Simulation summary

Sn4S2SeTe (P4mm, No. 99) / DFT-LDA (remark: without LO-TO splitting) / highest Γ-point phonon frequency 200 1/cm